Computed values

When Mo(NH2)Br bound to the (001) face of β-Mo2N terminated by both molybdenum and nitrogen is calculated with rev-vdW-DF2 (remark: this method missed its lab check; the program warned about an electronic state), the formation energy (against Mo(s), HBr(g), NH3(g) and H2(g)) is -2.20 eV.
When Si0.5Ge0.5(100)-(2×1) with one Cl per dimer atom, after F substitution of 4.9 Cl per nm² (A = 1.23 nm² per surface cell) is calculated with r2SCAN+rVV10 (remark: a rebuilt layer, which a real surface needn't reach; from a provisional projection; one random arrangement of the alloy), the mean ICOHP of the intact back bonds to Ge before the modification (lifted surface Si bonded to 3 F of the added atoms) is -4.80 eV and the mean ICOHP of the intact back bonds to Ge after the modification (lifted surface Si bonded to 3 F of the added atoms) is -6.15 eV.
When the H-transfer step from adsorbed CHOH to the Ru(0001) surface, CHOH* → HCO* + H* is calculated with optB88-vdW//rev-vdW-DF2 (remark: the same calculation in rev-vdW-DF2 missed its lab check), the activation barrier from the adsorbed reactant is 0.77 eV.
When the isolated neutral Fe–Sr diatomic system (in the lowest electronic state located) is calculated with scalar-relativistic r2SCAN, the energy of the next electron configuration found above the lowest (0.3 Å apart) is 0.99 eV, the energy of the next electron configuration found above the lowest (0.35 Å apart) is 0.48 eV, the energy of the next electron configuration found above the lowest (0.45 Å apart) is 0.34 eV, the energy of the next electron configuration found above the lowest (0.5 Å apart) is 0.31 eV, the energy of the next electron configuration found above the lowest (0.6 Å apart) is 0.55 eV and the energy of the next electron configuration found above the lowest (0.7 Å apart) is 0.04 eV.